Simulation summary

At the PET-MAD-S 1.6 (machine-learned potential) level, monoclinic SnSi3CGe3 [Cm, monoclinic] shows a volume of 19.6 Å³ per atom.